First-principles data

NbNiGa in F-43m, No. 216, evaluated at temperature T = 300 K by r2SCAN → median phonon MFP for thermal transport 56 nm, median group velocity of heat-carrying phonons 3.2 km/s, median τ$_{ph}$ (heat carriers) 15 ps